Computed values

Crystal & Case & Functional & Integrated spin magnetization in the atom's Voronoi volume [electrons] \\
\hline
Si (elemental silicon) & $\mathrm{Al_{Si}}$–$\mathrm{Cr_{i}}$, charge 0, spin 5/2, about C3v symmetry, nucleus: Si with 4 Si at 2.32 to 2.41 Å and 1 Cr at 2.50 Å, 2.5 Å from the atom with the most spin, mean of 3 alike & DD-PBE0 on HSE06 geometries & 0.100 \\